Computed values

Crystal; Symmetry; Method; Result
La8Ti; I4/mmm; r²SCAN; "average Bader charge of La 0.11 e; average Bader charge of Ti -0.88 e"
TiTaFe4; F-43m; r²SCAN; "Ti 3d partial density of states at the Fermi level per eV per Ti atom 0.71; Ta 5d partial density of states at the Fermi level per eV per Ta atom 0.76; Fe 3d partial density of states at the Fermi level per eV per Fe atom 0.51"